DFT (r2SCAN) gives MgCd<sub>3</sub>SSe<sub>3</sub> (#156) ((0001) in-plane biaxial strain of -3%) an electron band mass of 0.15 m0.

r²SCAN+D3(BJ) predicts that C<sub>20</sub>H<sub>28</sub>Se<sub>4</sub> (#2) (in the C<sub>20</sub>H<sub>28</sub>S<sub>4</sub> lattice) (remark: doubtful: the cell isn't fully relaxed) has an electron band mass of 1.25 m0.

r²SCAN+D3(BJ) gives C<sub>9</sub>H<sub>4</sub>Cl<sub>3</sub>IO (#2) (at a pressure of 3 GPa) (remark: doubtful) an electron band mass of 1.90 m0.

hybrid DFT (HSE06) predicts that the Nb-Ir-Ga-Bi compound Nb<sub>2</sub>Ir<sub>2</sub>GaBi (#122) (remark: doubtful) has an electron band mass of 0.28 m0.

DFT (r2SCAN) gives the Cs-Ba-Hg-Bi compound CsBaHgBi (#216) an electron band mass of 0.19 m0.

DFT (r2SCAN) gives LiP3O8 (C2/m) (remark: doubtful) an electron band mass of 0.77 m0.

DFT (r2SCAN) gives BaAl<sub>2</sub>ZrO<sub>6</sub> (barium aluminum zirconium oxide) (#14) (ε<sub>biax</sub> = +2.4% in the (001) plane, all other strains zero) an electron band mass of 0.49 m0.

DFT (r2SCAN) gives Bi<sub>3</sub>SbV<sub>4</sub>O<sub>16</sub> (#3) an electron band mass of 1.54 m0.

TPSS predicts that TlAgSe (thallium silver selenide) (#129) (remark: doubtful: the gap is so narrow that the bands may be inverted) has an electron band mass of 0.13 m0.

DFT (r2SCAN) predicts that Sn<sub>2</sub>Ta<sub>2</sub>O<sub>7</sub> (tin tantalum oxide) (#12) has an electron band mass of 1.11 m0.

DFT (PBEsol) predicts that BePb3S4 (I-42m) (remark: doubtful: the gap is so narrow that the bands may be inverted) has an electron band mass of 0.91 m0.

GFN1-xTB (tight binding) gives B<sub>5</sub>SbAs<sub>4</sub> (#160) an electron band mass of 0.33 m0.

HISS gives Sr<sub>2</sub>Sc<sub>2</sub>O<sub>5</sub> (strontium scandium oxide) (#123) (in the Sr<sub>2</sub>Lu<sub>2</sub>O<sub>5</sub> lattice) an electron band mass of 0.79 m0.

SG4 gives NaMg<sub>2</sub>AlSe<sub>4</sub> (sodium magnesium aluminum selenide) (#121) an electron band mass of 0.20 m0.

rVV10 gives C<sub>6</sub>H<sub>8</sub>Cl<sub>6</sub>Cu<sub>2</sub>N<sub>4</sub> (#2) ((001) in-plane biaxial strain of -2.4%) (remark: not the ground state; doubtful: the gap is so narrow that the bands may be inverted) an electron band mass of 2.65 m0.

Experimentally, GaN (wurtzite) has an electron mass of 0.2 m_e (Gamma valley). r²SCAN+rVV10 predicts that GaN (gallium nitride) (#136) has an electron band mass of 0.19 m0.

DFT (LDA) gives GeI<sub>3</sub> (#148) an electron band mass of 0.71 m0.

mTASK predicts that CF<sub>4</sub> (carbon tetrafluoride) (#36) (at a pressure of 1 GPa) has an electron band mass of 0.85 m0.

DFT (LDA) predicts that Pb<sub>2</sub>P<sub>2</sub>O<sub>7</sub> (lead pyrophosphate) (#12) has an electron band mass of 0.67 m0.

vdW-DF3-opt1 predicts that K<sub>2</sub>SrPbSn<sub>2</sub>O<sub>7</sub> (#143) has an electron band mass of 0.82 m0.

vdW-DF-cx gives C<sub>7</sub>H<sub>4</sub>NiO<sub>2</sub>S<sub>7</sub> (#15) (at a pressure of 2 GPa) an electron band mass of 2.28 m0.

mBEEF predicts that SrGe<sub>2</sub>I<sub>6</sub> (#12) ((001) in-plane biaxial strain of +1%) has an electron band mass of 0.55 m0.

DFT (r2SCAN) predicts that MnBr<sub>2</sub> (manganese bromide) (#125) has an electron band mass of 0.53 m0.

hybrid DFT (HSE06) predicts that SrCaW<sub>2</sub>O<sub>8</sub> (strontium calcium tungsten oxide) (#82) (remark: doubtful) has an electron band mass of 2.83 m0.